Computed values

DFT (PBEsol) predicts that A15 Mo3Ge (Pm-3n) has a formation energy per atom of -0.20 eV/atom. In the lab, it shows a formation enthalpy of -21 kJ/mol.

r2SCAN meta-GGA gives GdSc4 (I4/mmm) a formation energy per atom of 0.08 eV/atom.

r2SCAN meta-GGA predicts that ordered GaTe0.5S0.5 (R3m) has a formation energy per atom of -0.25 eV/atom.

r2SCAN meta-GGA gives V2Ag2C (R-3m) a formation energy per atom of -0.22 eV/atom.

r2SCAN meta-GGA predicts that CsCuSi2 (P42/mmc) has a formation energy per atom of 0.54 eV/atom.

RPA@r2SCAN predicts that IrPdSi (F-43m) has a formation energy per atom of -0.53 eV/atom.

r2SCAN-L gives BeZnS2 (Pmn21) a formation energy per atom of -1.05 eV/atom.

r2SCAN+rVV10 predicts that TiHfS3Se (P3m1) has a formation energy per atom of -1.66 eV/atom.

DFT-LDA predicts that Sc3AsS2Se4 (Cm) has a formation energy per atom of -1.47 eV/atom.

r2SCAN-L gives Al2Ga2NAs3 (Cm) (remark: doubtful: it includes the strain energy of another functional's geometry) a formation energy per atom of -0.43 eV/atom.

HSE06 hybrid DFT predicts that Cu2P (Fm-3m) (remark: doubtful: it includes the strain energy of another functional's geometry) has a formation energy per atom of -0.09 eV/atom.

r2SCAN meta-GGA predicts that SrCaSSe (R3m) has a formation energy per atom of -2.40 eV/atom.

DFT (PBEsol) predicts that GdSH (P63/mmc) has a formation energy per atom of -1.65 eV/atom.

r2SCAN meta-GGA predicts that Zn2Pb3Te5 (I-4m2) has a formation energy per atom of -0.32 eV/atom.

HSE06 hybrid DFT gives SrMg2La (P4/mmm) (remark: doubtful: it includes the strain energy of another functional's geometry) a formation energy per atom of -0.09 eV/atom.

N12 gives Zr2Pd3Si (R-3m) a formation energy per atom of -0.70 eV/atom.